Relaxed structures from a DFT study of these cases:
- an N vacancy with added O near the interface of Si3N4 on the polar faces of GaN
- an N vacancy near the interface of Si3N4 on the polar faces of GaN

They can include metastable forms and reference structures, such as a clean host or a free molecule. Learned potentials proposed many of the starting structures, and made any amorphous part.

A periodic cell (Ga75H21N145OSi50, charge +3), relaxed in r2SCAN:
292
Lattice="11.4786 0 0 -0.4415 11.4701 0 -0.2932 -0.2245 23.9293" pbc="T T T"
H 7.199 10.412 0.01
N 10.096 1.241 0.388
N 0.053 6.622 0.547
N 6.664 2.061 0.621
N 9.18 4.431 0.669
N 0.758 3.548 0.789
N 6.204 5.063 0.809
N 2.163 8.849 0.835
N 10.547 9.669 0.769
N 4.278 11.049 0.799
N 1.691 0.462 0.872
N 4.043 2.702 0.911
N 3.091 5.78 0.879
N 8.33 7.425 0.921
N 5.272 8.11 0.897
N 7.386 10.484 0.999
Ga 8.671 2.533 1.138
Ga 0.364 1.692 1.341
Ga 2.64 4.023 1.324
Ga 10.164 7.871 1.349
Ga 9.22 10.985 1.311
Ga 10.974 4.874 1.421
Ga 4.789 6.312 1.425
Ga 1.786 7.025 1.381
Ga 0.849 10.187 1.386
Ga 6.452 0.287 1.468
Ga 3.391 0.932 1.46
Ga 7.908 5.645 1.495
Ga 3.9 9.319 1.534
Ga 7.003 8.669 1.553
Ga 5.715 3.395 1.712
N 8.728 2.505 3.161
N 0.337 1.748 3.31
N 2.585 3.998 3.322
N 10.966 4.83 3.327
N 1.701 7.085 3.347
N 10.122 7.863 3.304
N 0.82 10.134 3.35
N 9.212 10.947 3.28
N 6.518 0.24 3.39
N 3.465 0.96 3.411
N 7.892 5.585 3.4
N 4.82 6.331 3.387
N 3.905 9.373 3.436
N 7.002 8.637 3.454
N 5.685 3.31 3.551
Ga 1.67 0.46 3.992
Ga 10.068 1.251 3.955
Ga 7.023 1.995 4.038
Ga 0.82 3.516 3.968
Ga 9.205 4.267 3.961
Ga 3.028 5.792 3.974
Ga -0.052 6.604 4.016
Ga 8.368 7.374 4.029
Ga 2.117 8.864 4.034
Ga 10.533 9.663 3.975
Ga 7.45 10.447 4.007
Ga 3.872 2.743 4.056
Ga 6.131 5.111 4.106
Ga 5.233 8.103 4.074
Ga 4.328 11.17 4.073
N 10.084 1.239 5.921
N 0.819 3.515 5.926
N 9.213 4.269 5.911
N 3.025 5.803 5.938
N 10.529 9.659 5.928
N 1.684 0.463 5.956
N 7.013 1.989 5.969
N 3.896 2.751 5.993
N 6.123 5.06 6.015
N -0.066 6.586 5.956
N 8.349 7.359 5.961
N 5.228 8.104 5.998
N 2.125 8.878 5.974
N 7.448 10.426 5.951
N 4.341 11.169 6.005
Ga 6.557 0.206 6.623
Ga 3.439 0.971 6.633
Ga 0.375 1.74 6.609
Ga 8.772 2.499 6.604
Ga 5.671 3.256 6.608
Ga 2.572 4.031 6.612
Ga 10.983 4.787 6.575
Ga 7.905 5.566 6.579
Ga 4.775 6.316 6.624
Ga 1.713 7.083 6.593
Ga 10.11 7.889 6.602
Ga 7.006 8.634 6.584
Ga 3.891 9.377 6.618
Ga 0.806 10.158 6.625
Ga 9.214 10.924 6.599
N 8.764 2.498 8.547
N 10.996 4.788 8.531
N 7.891 5.568 8.51
N 1.721 7.086 8.535
N 10.114 7.907 8.549
N 6.999 8.629 8.523
N 6.547 0.192 8.573
N 3.446 0.97 8.585
N 0.389 1.73 8.586
N 5.667 3.238 8.555
N 2.578 4.02 8.568
N 4.786 6.292 8.564
N 3.893 9.358 8.555
N 0.82 10.153 8.594
N 9.217 10.914 8.56
Ga 9.213 4.3 9.131
Ga -0.053 6.599 9.131
Ga 8.34 7.359 9.122
Ga 5.237 8.087 9.146
Ga 10.092 1.227 9.197
Ga 6.996 1.978 9.191
Ga 3.898 2.752 9.221
Ga 0.832 3.512 9.238
Ga 6.134 5.021 9.155
Ga 3.013 5.8 9.206
Ga 2.134 8.858 9.217
Ga 7.45 10.397 9.187
Ga 4.317 11.141 9.18
Ga 1.707 0.447 9.284
Ga 10.547 9.682 9.276
N 8.348 7.375 11.039
N 10.072 1.238 11.138
N 9.204 4.333 11.055
N 6.149 4.98 11.111
N -0.057 6.628 11.055
N 5.249 8.04 11.085
N 4.279 11.088 11.118
N 6.997 1.951 11.162
N 3.902 2.753 11.187
N 0.834 3.522 11.245
N 3.011 5.793 11.163
N 2.147 8.825 11.179
N 7.437 10.386 11.154
N 1.726 0.429 11.278
N 10.558 9.738 11.315
Ga 10.963 4.862 11.646
Ga 6.484 0.142 11.706
Ga 8.778 2.556 11.694
Ga 7.88 5.618 11.701
Ga 4.808 6.243 11.699
Ga 10.096 7.894 11.72
Ga 7.002 8.584 11.701
Ga 3.933 9.275 11.742
Ga 5.681 3.212 11.767
Ga 1.675 7.047 11.803
Ga 3.502 0.956 11.861
Ga 0.353 1.707 11.859
Ga 2.609 4.041 11.911
Ga 9.132 10.994 11.861
Ga 0.928 10.1 11.99
H 0.213 1.523 13.401
N 6.107 -0.052 13.541
H 3.843 1.132 13.46
N 8.928 2.938 13.551
N 10.786 5.185 13.582
N 8.077 5.769 13.629
N 5.021 6.073 13.611
N 9.996 7.795 13.625
N 6.978 8.272 13.598
N 1.411 7.096 13.741
N 4.057 8.652 13.747
N 2.983 4.252 13.834
N 9.026 -0.028 13.93
N 5.591 3.111 13.882
H -0.024 4.516 13.992
N 1.568 9.785 13.959
H 6.571 3.336 14.094
Si 9.143 4.555 14.078
Si 8.395 7.412 14.149
H 4.265 9.593 14.12
Si 5.493 7.6 14.197
Si -0.22 6.81 14.262
H 0.456 2.658 14.442
Si 4.611 4.615 14.384
Si 5.585 1.286 14.542
Si 2.389 8.315 14.476
H 9.331 10.947 14.47
Si 6.964 11.137 14.613
Si 8.827 1.688 14.698
N 0.55 3.393 15.151
Si 0.902 10.577 15.249
N 7.244 1.336 15.268
Si 2.157 3.908 15.302
N 1.529 0.786 15.52
N 9.197 4.318 15.749
N 10.676 10.623 15.659
N 4.646 0.444 15.901
N 10.092 1.82 15.895
N 3.333 2.739 15.891
N 5.687 7.614 15.909
N 8.468 7.839 15.855
N 6.579 10.142 15.93
N -0.377 6.769 16.013
N 4.735 4.798 16.116
Si 10.604 3.443 16.165
N 2.807 8.017 16.177
Si -0.112 0.784 16.261
Si 3.021 1.147 16.298
H 9.041 5.112 16.356
N 1.967 5.248 16.418
Si 7.032 8.553 16.442
Si 9.811 7.565 16.887
Si 4.377 7.894 16.913
N 1.292 10.011 16.896
Si 5.265 10.846 16.91
Si 4.556 3.317 17.009
H 6.412 2.01 17.084
Si 3.461 5.363 17.228
Si 0.499 5.737 17.157
Si -0.364 10.178 17.281
N 4.233 9.556 17.523
N 11.079 4.19 17.606
Si 2.499 9.145 17.618
N 5.684 2.309 17.741
H 6.806 6.037 17.847
N 10.318 8.887 17.922
N -0.146 0.298 17.985
N 2.627 1.317 17.971
N 9.409 6.419 18.085
N 4.065 6.671 18.117
N 6.822 0.075 18.179
N 3.504 3.964 18.221
N 7.057 8.718 18.153
H 1.983 0.614 18.312
H 8.732 2.149 18.495
N 0.617 6.722 18.598
Si 7.936 5.987 18.788
Si 7.345 10.308 18.867
N 9.593 2.183 19.037
Si 2.704 2.692 18.997
Si 10.049 3.86 19.024
Si 5.912 1.228 19.177
Si 10.287 0.653 19.346
N 8.359 4.418 19.316
Si 10.575 6.486 19.371
N 2.114 8.833 19.352
N 8.951 10.622 19.437
Si 10.109 9.275 19.613
Si 6.492 8.087 19.725
Si 4.276 6.238 19.841
N 4.953 -0.074 20.002
N 1.315 2.982 20.012
Si 1.617 7.244 19.951
N 10.937 4.939 20.064
N 3.823 2.313 20.222
N 5.425 4.876 20.199
N 2.563 5.819 20.283
N 7.519 6.848 20.256
N 9.92 7.754 20.311
N 4.886 7.881 20.284
N 6.618 9.721 20.316
N 6.45 2.441 20.379
Si 7.145 4.028 20.428
N 2.147 0.321 20.643
Si 1.13 4.617 20.618
N -0.03 9.881 20.567
Si 1.713 10.055 20.607
Si 4.956 3.34 20.82
Si 4.771 9.69 20.808
Si 3.788 0.762 20.907
N 10.871 0.898 21.032
Si 0.996 1.541 21.009
H -0.423 10.67 21.092
Si 8.723 7.367 21.473
H 0.17 8.198 21.531
N 0.723 7.34 21.565
N 3.124 9.84 21.705
H 7.484 0.873 21.935
Si 7.247 10.042 21.917
N 8.295 0.263 22.078
N 7.429 4.365 22.145
N 0.773 4.761 22.326
N 8.244 8.742 22.322
Si 9.723 1.244 22.425
N 9.595 6.038 22.364
N 5.532 10.005 22.428
N 4.292 0.864 22.546
O 1.175 2.092 22.526
N 10.021 3.029 22.473
N 4.865 3.549 22.52
H 5.528 6.169 22.585
Si -0.124 6.214 22.663
Si 8.989 4.433 22.821
Si 0.225 3.311 23.013
Si 5.935 4.806 22.973
Si 4.072 10.693 22.986
Si 4.804 2.153 23.483
H 1.944 8.62 23.743
H 10.182 9.418 23.677
H 7.983 7.353 23.838
H 5.007 7.955 23.807

A periodic cell (Ga75H21N145OSi50, net moment 1 μB), relaxed in r2SCAN:
292
Lattice="11.4786 0 0 -0.4415 11.4701 0 -0.2932 -0.2245 23.9293" pbc="T T T"
H 7.231 10.393 0.007
N 10.258 1.149 0.298
N 6.471 2.02 0.511
N 0.061 6.622 0.545
N 9.204 4.451 0.678
N 1.734 0.431 0.838
N 0.753 3.548 0.785
N 6.202 5.05 0.818
N 3.096 5.792 0.849
N 2.17 8.844 0.846
N 10.559 9.647 0.789
N 4.281 11.035 0.794
N 3.958 2.724 0.913
N 8.332 7.416 0.934
N 5.281 8.101 0.908
N 7.401 10.478 0.998
Ga 8.722 2.48 1.19
Ga 0.426 1.661 1.304
Ga 2.62 4.058 1.321
Ga 10.171 7.857 1.349
Ga 9.24 11.004 1.288
Ga 6.471 0.317 1.423
Ga 10.976 4.872 1.422
Ga 4.776 6.297 1.425
Ga 1.804 7.017 1.371
Ga 0.862 10.192 1.39
Ga 3.395 0.925 1.461
Ga 7.912 5.625 1.498
Ga 3.908 9.318 1.53
Ga 7.011 8.67 1.552
Ga 5.698 3.355 1.675
N 0.357 1.748 3.303
N 8.774 2.543 3.308
N 2.586 4.007 3.337
N 10.982 4.843 3.338
N 10.129 7.866 3.314
N 9.231 10.96 3.281
N 6.536 0.256 3.373
N 3.484 0.964 3.42
N 7.903 5.594 3.413
N 4.833 6.336 3.398
N 1.71 7.096 3.354
N 3.919 9.378 3.439
N 0.83 10.135 3.364
N 5.695 3.308 3.53
N 7.013 8.65 3.46
Ga 1.685 0.465 3.98
Ga 10.094 1.264 3.975
Ga 7.046 2.009 4.043
Ga 3.881 2.752 4.044
Ga 0.826 3.515 3.966
Ga 9.227 4.293 4.004
Ga 3.035 5.798 3.965
Ga -0.036 6.612 4.017
Ga 8.375 7.382 4.028
Ga 2.128 8.87 4.033
Ga 10.542 9.671 3.97
Ga 7.465 10.468 3.99
Ga 6.141 5.106 4.093
Ga 5.244 8.106 4.07
Ga 4.352 11.18 4.061
N 0.823 3.521 5.936
N 3.033 5.811 5.941
N 10.536 9.665 5.934
N 7.458 10.438 5.949
N 1.696 0.471 5.958
N 10.103 1.24 5.951
N 7.016 1.996 5.985
N 3.906 2.759 5.992
N 9.226 4.297 5.957
N 6.132 5.063 6.012
N -0.056 6.596 5.965
N 8.355 7.37 5.968
N 5.238 8.111 6.002
N 2.137 8.887 5.979
N 4.356 11.175 6.004
Ga 6.566 0.215 6.624
Ga 3.452 0.978 6.625
Ga 0.389 1.746 6.618
Ga 8.783 2.509 6.601
Ga 5.676 3.263 6.61
Ga 2.58 4.037 6.607
Ga 10.998 4.799 6.592
Ga 7.906 5.58 6.59
Ga 4.784 6.321 6.618
Ga 1.723 7.093 6.593
Ga 10.118 7.896 6.605
Ga 7.014 8.648 6.582
Ga 3.902 9.386 6.616
Ga 0.815 10.166 6.621
Ga 9.223 10.929 6.606
N 11.004 4.797 8.546
N 7.891 5.579 8.521
N 1.725 7.095 8.537
N 7.003 8.639 8.526
N 6.553 0.199 8.578
N 3.452 0.975 8.581
N 0.397 1.736 8.597
N 8.768 2.505 8.552
N 5.671 3.247 8.558
N 2.582 4.027 8.565
N 4.79 6.3 8.561
N 10.118 7.914 8.555
N 3.898 9.366 8.555
N 0.823 10.158 8.594
N 9.22 10.917 8.57
Ga 9.217 4.309 9.134
Ga -0.046 6.608 9.14
Ga 8.343 7.369 9.13
Ga 5.24 8.093 9.148
Ga 10.095 1.233 9.199
Ga 6.999 1.987 9.196
Ga 3.902 2.758 9.224
Ga 0.84 3.519 9.248
Ga 6.134 5.028 9.165
Ga 3.016 5.807 9.208
Ga 2.139 8.866 9.222
Ga 7.452 10.405 9.198
Ga 4.321 11.148 9.185
Ga 1.714 0.451 9.286
Ga 10.553 9.689 9.286
N 8.349 7.382 11.043
N 10.069 1.241 11.139
N 9.204 4.341 11.056
N 6.146 4.986 11.114
N -0.056 6.636 11.06
N 5.248 8.048 11.083
N 4.279 11.095 11.12
N 6.996 1.96 11.163
N 3.9 2.759 11.18
N 0.832 3.526 11.246
N 3.007 5.801 11.153
N 2.149 8.833 11.179
N 7.434 10.394 11.164
N 1.725 0.431 11.272
N 10.56 9.745 11.321
Ga 6.479 0.154 11.722
Ga 8.777 2.563 11.695
Ga 10.965 4.868 11.654
Ga 7.876 5.624 11.715
Ga 4.8 6.249 11.709
Ga 10.097 7.9 11.735
Ga 7 8.588 11.71
Ga 5.673 3.219 11.782
Ga 1.677 7.052 11.817
Ga 3.934 9.282 11.756
Ga 3.497 0.967 11.869
Ga 0.355 1.71 11.857
Ga 2.607 4.051 11.931
Ga 9.13 10.999 11.873
Ga 0.935 10.104 12.009
H 0.21 1.508 13.394
H 3.79 1.124 13.455
N 8.936 2.94 13.548
N 6.096 -0.029 13.552
N 10.792 5.189 13.585
N 8.08 5.766 13.632
N 5.01 6.085 13.606
N 9.996 7.811 13.632
N 6.979 8.27 13.597
N 1.401 7.117 13.739
N 4.058 8.665 13.745
N 2.956 4.252 13.807
N 9.017 -0.022 13.932
N 5.58 3.12 13.871
H -0.015 4.525 14.002
N 1.582 9.807 13.954
H 6.552 3.363 14.098
Si 9.146 4.561 14.078
Si 8.398 7.407 14.147
H 4.265 9.601 14.128
Si 5.491 7.593 14.195
Si -0.219 6.823 14.261
H 0.447 2.646 14.437
Si 4.56 4.63 14.363
Si 2.385 8.321 14.482
H 9.32 10.954 14.477
Si 5.581 1.305 14.573
Si 6.952 11.152 14.624
Si 8.823 1.698 14.703
N 0.551 3.381 15.142
Si 0.907 10.586 15.245
N 7.246 1.353 15.281
Si 2.176 3.879 15.271
N 1.526 0.793 15.518
N 10.677 10.623 15.646
N 9.199 4.309 15.745
N 4.645 0.432 15.91
N 10.094 1.816 15.887
N 3.363 2.713 15.866
N 5.68 7.622 15.906
N 8.461 7.836 15.854
N 6.582 10.149 15.934
N -0.387 6.764 16.008
N 4.71 4.805 16.098
Si 10.612 3.438 16.159
N 2.795 8.019 16.172
Si -0.109 0.783 16.257
Si 3.019 1.153 16.306
H 9.048 5.099 16.358
N 1.954 5.227 16.399
Si 7.025 8.556 16.439
Si 9.804 7.558 16.884
Si 4.365 7.899 16.906
N 1.288 10.014 16.891
Si 5.254 10.836 16.92
Si 4.537 3.316 16.993
H 6.407 2.022 17.086
Si 0.501 5.727 17.146
Si 3.443 5.361 17.211
Si -0.369 10.174 17.271
N 4.237 9.549 17.54
N 11.072 4.185 17.6
Si 2.5 9.144 17.605
N 5.686 2.334 17.742
H 6.796 6.034 17.84
N 10.309 8.886 17.912
N -0.162 0.292 17.971
N 2.618 1.319 17.97
N 9.394 6.411 18.077
N 4.052 6.668 18.107
N 6.815 0.083 18.181
N 3.496 3.973 18.214
N 7.052 8.719 18.15
H 2.058 0.58 18.367
H 8.706 2.151 18.486
N 0.605 6.717 18.586
Si 7.921 5.984 18.787
Si 7.333 10.312 18.865
N 9.577 2.182 19.01
Si 2.696 2.703 18.98
Si 10.035 3.86 19.017
Si 5.899 1.242 19.172
Si 10.274 0.654 19.328
N 8.341 4.415 19.316
N 2.097 8.831 19.34
Si 10.565 6.477 19.362
N 8.94 10.62 19.428
Si 10.098 9.269 19.608
Si 6.477 8.085 19.722
Si 4.261 6.235 19.83
Si 1.602 7.241 19.941
N 4.936 -0.067 19.992
N 1.303 2.987 19.993
N 10.914 4.934 20.059
N 3.807 2.316 20.21
N 5.413 4.878 20.2
N 7.502 6.844 20.249
N 2.549 5.82 20.276
N 9.907 7.747 20.298
N 4.872 7.879 20.278
N 6.604 9.72 20.31
N 6.43 2.445 20.386
Si 7.127 4.029 20.436
N 2.123 0.314 20.604
Si 1.108 4.617 20.61
N -0.047 9.876 20.564
Si 1.696 10.047 20.595
Si 4.935 3.343 20.82
Si 4.753 9.698 20.799
Si 3.756 0.761 20.883
N 10.867 0.901 20.994
Si 0.985 1.543 20.983
H -0.431 10.682 21.07
Si 8.713 7.36 21.464
H 0.152 8.186 21.519
N 0.714 7.336 21.558
N 3.106 9.831 21.691
Si 7.233 10.045 21.911
N 8.305 0.248 22.086
H 7.491 0.867 22.051
N 7.416 4.358 22.155
N 0.759 4.758 22.318
N 8.221 8.734 22.309
Si 9.761 1.208 22.436
N 9.584 6.037 22.361
N 5.511 10.028 22.414
N 4.187 0.856 22.53
O 1.166 2.097 22.5
N 10.014 3.018 22.474
N 4.814 3.554 22.513
H 5.521 6.151 22.596
Si -0.132 6.211 22.659
Si 8.983 4.421 22.831
Si 0.213 3.307 23.008
Si 5.916 4.784 22.982
Si 4.041 10.699 22.979
Si 4.695 2.147 23.47
H 10.21 9.416 23.697
H 7.988 7.336 23.85
H 5.013 7.945 23.818
H 1.947 8.622 23.755

A periodic cell (Ga75H21N145OSi50, charge -1), relaxed in r2SCAN:
292
Lattice="11.4786 0 0 -0.4415 11.4701 0 -0.2932 -0.2245 23.9293" pbc="T T T"
H 7.246 10.335 0.028
N 10.144 1.227 0.419
N 0.038 6.619 0.542
N 0.736 3.507 0.699
N 9.177 4.436 0.701
N 1.725 0.448 0.788
N 7.014 1.986 0.827
N 6.159 5.023 0.775
N 3.068 5.775 0.844
N 2.182 8.855 0.825
N 10.556 9.645 0.773
N 4.332 11.071 0.809
N 3.955 2.711 0.875
N 8.318 7.385 0.93
N 5.271 8.079 0.911
N 7.424 10.416 1.018
Ga 8.768 2.508 1.226
Ga 0.405 1.671 1.29
Ga 2.567 4.051 1.323
Ga 1.79 7.022 1.34
Ga 10.155 7.845 1.336
Ga 9.24 10.982 1.301
Ga 3.407 0.906 1.439
Ga 10.983 4.846 1.37
Ga 4.756 6.263 1.415
Ga 0.864 10.198 1.352
Ga 6.545 0.292 1.46
Ga 5.76 3.217 1.462
Ga 7.867 5.596 1.48
Ga 3.924 9.33 1.509
Ga 7.004 8.63 1.559
N 0.367 1.732 3.299
N 8.812 2.51 3.268
N 2.571 3.992 3.326
N 10.986 4.823 3.307
N 1.702 7.09 3.334
N 10.119 7.85 3.305
N 0.828 10.13 3.336
N 9.229 10.938 3.291
N 6.544 0.205 3.414
N 3.485 0.948 3.395
N 5.681 3.277 3.405
N 7.889 5.563 3.397
N 4.82 6.318 3.387
N 3.916 9.364 3.425
N 7.008 8.618 3.468
Ga 3.023 5.787 3.942
Ga 1.69 0.455 3.966
Ga 10.107 1.24 3.972
Ga 7.036 2.002 3.966
Ga 3.903 2.745 3.994
Ga 0.82 3.5 3.956
Ga 9.23 4.27 3.967
Ga 6.116 5.047 4.034
Ga -0.042 6.593 3.991
Ga 8.366 7.348 4.017
Ga 2.124 8.86 4.008
Ga 10.544 9.652 3.957
Ga 7.467 10.432 4.004
Ga 5.235 8.083 4.059
Ga 4.352 11.162 4.053
N 1.693 0.457 5.947
N 10.1 1.224 5.946
N 7.016 1.988 5.938
N 0.817 3.507 5.927
N 9.223 4.277 5.926
N 3.024 5.799 5.923
N -0.062 6.58 5.946
N 10.535 9.649 5.924
N 3.905 2.746 5.958
N 6.122 5.039 5.973
N 8.35 7.349 5.96
N 5.23 8.096 5.994
N 2.132 8.874 5.961
N 7.459 10.415 5.96
N 4.348 11.162 5.998
Ga 6.565 0.21 6.597
Ga 3.449 0.97 6.608
Ga 0.386 1.733 6.608
Ga 8.773 2.494 6.58
Ga 5.675 3.245 6.582
Ga 2.579 4.022 6.584
Ga 10.989 4.785 6.574
Ga 7.894 5.555 6.561
Ga 4.78 6.299 6.593
Ga 1.717 7.08 6.576
Ga 10.113 7.879 6.591
Ga 7.008 8.627 6.576
Ga 3.895 9.372 6.605
Ga 0.813 10.152 6.609
Ga 9.223 10.912 6.602
N 8.76 2.497 8.535
N 5.665 3.236 8.538
N 2.577 4.017 8.548
N 10.995 4.788 8.531
N 7.882 5.565 8.499
N 4.785 6.287 8.543
N 1.718 7.086 8.523
N 10.111 7.904 8.543
N 6.996 8.628 8.521
N 3.89 9.357 8.546
N 6.547 0.194 8.56
N 3.446 0.968 8.567
N 0.389 1.728 8.586
N 0.816 10.148 8.582
N 9.214 10.908 8.566
Ga 9.208 4.3 9.123
Ga -0.053 6.599 9.13
Ga 8.336 7.355 9.117
Ga 5.231 8.081 9.137
Ga 10.087 1.227 9.191
Ga 6.992 1.98 9.186
Ga 3.896 2.75 9.213
Ga 0.834 3.513 9.235
Ga 6.127 5.016 9.153
Ga 3.011 5.797 9.195
Ga 2.132 8.858 9.215
Ga 7.442 10.398 9.189
Ga 4.317 11.142 9.173
Ga 1.706 0.442 9.273
Ga 10.546 9.68 9.28
N 9.196 4.339 11.047
N 8.34 7.376 11.031
N 10.058 1.24 11.132
N 6.137 4.982 11.106
N 2.999 5.798 11.142
N -0.063 6.633 11.05
N 5.239 8.043 11.074
N 4.272 11.092 11.109
N 6.988 1.96 11.156
N 3.892 2.755 11.168
N 0.824 3.524 11.233
N 2.14 8.831 11.173
N 7.421 10.394 11.159
N 1.71 0.423 11.251
N 10.549 9.741 11.314
Ga 6.467 0.157 11.724
Ga 8.77 2.564 11.697
Ga 10.958 4.866 11.652
Ga 7.868 5.621 11.714
Ga 4.792 6.247 11.707
Ga 10.087 7.895 11.729
Ga 6.991 8.584 11.702
Ga 0.348 1.706 11.847
Ga 5.661 3.214 11.781
Ga 1.67 7.05 11.814
Ga 3.925 9.28 11.751
Ga 3.478 0.96 11.864
Ga 2.599 4.048 11.928
Ga 9.12 10.998 11.872
Ga 0.924 10.102 12.012
H 3.705 1.103 13.438
H 0.214 1.506 13.383
N 8.936 2.947 13.548
N 6.086 -0.001 13.556
N 10.787 5.197 13.581
N 8.075 5.771 13.629
N 5.001 6.093 13.604
N 9.986 7.816 13.625
N 6.97 8.273 13.589
N 1.392 7.126 13.731
N 4.047 8.677 13.739
N 2.942 4.261 13.803
N 9.014 -0.014 13.932
N 5.566 3.127 13.873
H -0.023 4.531 14.006
N 1.553 9.814 13.957
H 6.537 3.375 14.096
Si 9.145 4.569 14.082
H 4.253 9.612 14.126
Si 8.39 7.416 14.15
Si 5.482 7.604 14.197
Si -0.226 6.834 14.263
Si 4.543 4.642 14.368
H 0.439 2.647 14.45
Si 2.37 8.333 14.486
H 9.312 10.96 14.485
Si 5.591 1.324 14.604
Si 6.947 11.169 14.626
Si 8.828 1.71 14.712
N 0.538 3.396 15.14
N 7.252 1.369 15.284
Si 2.162 3.891 15.273
Si 0.884 10.592 15.259
N 1.508 0.798 15.523
N 9.2 4.323 15.747
N 10.658 10.634 15.676
N 4.638 0.45 15.917
N 10.094 1.829 15.895
N 3.343 2.72 15.864
N 5.676 7.643 15.904
N 8.455 7.854 15.853
N 6.575 10.171 15.934
N -0.392 6.788 16.008
N 4.687 4.817 16.098
Si 10.608 3.45 16.175
N 2.784 8.036 16.166
Si -0.119 0.792 16.289
Si 2.998 1.162 16.318
H 9.04 5.11 16.363
N 1.943 5.248 16.389
Si 7.021 8.582 16.445
Si 9.8 7.586 16.893
Si 4.349 7.915 16.898
N 1.278 10.013 16.896
Si 5.254 10.859 16.943
Si 4.513 3.328 16.996
H 6.431 2.077 17.118
Si 3.423 5.37 17.222
Si 0.5 5.753 17.154
Si -0.373 10.192 17.303
N 4.23 9.561 17.528
N 11.083 4.202 17.607
Si 2.496 9.166 17.633
N 5.668 2.361 17.734
H 6.825 6.038 17.823
N 10.291 8.909 17.934
N -0.146 0.31 18.003
N 2.567 1.318 17.973
N 9.408 6.428 18.076
N 4.037 6.686 18.099
N 7.061 8.761 18.148
N 6.78 0.115 18.202
N 3.462 3.973 18.216
H 1.946 0.614 18.348
N 0.62 6.759 18.581
Si 7.938 5.992 18.786
Si 7.335 10.365 18.883
H 8.645 2.166 18.981
Si 2.685 2.684 19.007
Si 10.069 3.879 19.044
N 9.654 2.206 19.077
Si 5.798 1.285 19.197
N 8.371 4.436 19.34
Si 10.358 0.677 19.429
Si 10.581 6.505 19.365
N 2.098 8.876 19.373
N 8.951 10.664 19.466
Si 10.095 9.296 19.641
Si 6.492 8.113 19.711
Si 4.264 6.263 19.824
N 4.918 -0.142 19.988
Si 1.604 7.282 19.961
N 3.973 2.209 20.05
N 1.376 3.024 20.077
N 5.423 4.904 20.139
N 10.947 4.972 20.056
N 7.504 6.861 20.234
N 2.563 5.871 20.298
N 9.907 7.762 20.307
N 4.885 7.898 20.264
N 6.627 9.731 20.32
N 6.466 2.483 20.376
Si 7.131 4.066 20.438
Si 1.14 4.643 20.639
N -0.049 9.907 20.587
Si 1.692 10.113 20.654
N 2.11 0.373 20.769
Si 4.954 3.362 20.752
Si 4.754 9.682 20.82
Si 3.78 0.713 20.9
N 10.915 0.877 21.121
H -0.425 10.745 21.073
Si 1.074 1.733 21.385
Si 8.707 7.359 21.463
H 0.146 8.205 21.548
N 0.698 7.347 21.577
N 3.128 9.842 21.739
Si 7.247 10.039 21.919
N 8.291 0.238 22.145
N 7.326 4.429 22.16
N 0.709 4.757 22.325
N 8.229 8.724 22.324
H 7.473 0.788 22.427
Si 9.721 1.244 22.427
O 2.325 2.379 22.436
N 4.67 3.647 22.419
N 9.542 6.031 22.368
N 5.541 9.992 22.437
N 4.381 0.895 22.508
N 9.825 3.031 22.46
Si -0.168 6.196 22.648
H 5.419 6.191 22.597
Si 8.889 4.432 22.845
Si 0.117 3.219 22.862
Si 5.811 4.81 22.948
Si 4.117 10.754 22.989
Si 3.778 2.363 23.098
H 1.969 8.636 23.733
H 10.181 9.402 23.681
H 7.971 7.316 23.847
H 5.016 7.926 23.821
